compound, system, functional, remark, "classical electron trapping barrier from configuration-coordinate potential energy curves, defect charge 0 before capture [eV]", Marcus activation energy for electron capture by the defect in charge state 0 [eV], "Eb (Marcus), hole capture, q = -1 [eV]"
ferroelectric orthorhombic hafnium(IV) oxide, "native O interstitial (O(i)), spin state with total moment 0 μB for defect charge 0 and 1 μB for defect charge -1", DD-r2SCAN, "a lower electronic state was found; one charge is never the lowest (negative U); from an extrapolated curve; such barriers missed their lab check, and real ones can be far lower", 0.01, 0.00, 0.01